Simulation summary

FeMn3Sr6O14 in Amm2, No. 38 | r2SCAN+U | calculated energy gap for the semiconducting spin direction: 0.91 eV
ordered Ga0.6Al0.4 in P-1, No. 2 | r2SCAN | width of the hyperbolic region: 0.00 eV | mean ε2 over 800–2500 nm (interband only, no Drude term): 108
double perovskite MoZnSr2O6 in I4/m, No. 87 | r2SCAN | electron effective mass: 2.00 m_0
Cu3PdSr4 in Pmm2, No. 25 | r2SCAN | plasma energy ħω_p: 3.59 eV | √⟨v_F²⟩: 5.54 ×10⁵ m/s | ρλ: 22.3 ×10⁻¹⁶ Ω m² | minimum plasma frequency: 2.49 eV | largest intraband plasma frequency: 4.47 eV | product of bulk resistivity and mean free path (ρ_0λ) along the optimal axis: 14.9 ×10⁻¹⁶ Ω m²
Sc3YTe2 in C2/m, No. 12 | r2SCAN+rVV10 | saturation magnetic polarisation J_s: 0.084 T | Fermi-level spin polarization: -8 %
CsFe2F6 in Pnma | r2SCAN+U | average volume of cesium atoms by Bader partitioning: 36.2 Å3 | average volume of iron atoms by Bader partitioning: 8.4 Å3 | average volume of fluorine atoms by Bader partitioning: 14.6 Å3
C18H20B2F6MnN12Sb in P-1, No. 2 | r2SCAN+rVV10 | electron effective mass m_e* (8° off the b-axis): 3.1 m_0 | electron effective mass m* along a direction tilted 10° from the reciprocal axis a*: 10 m_0
HfZr3Sn2N2 in P3m1 | r2SCAN | shear modulus: 79.8 GPa | tensile modulus: 203 GPa | ν: 0.28 | crystal density: 8.70 g/cc | B: 150 GPa | universal anisotropy factor A_U: 0.13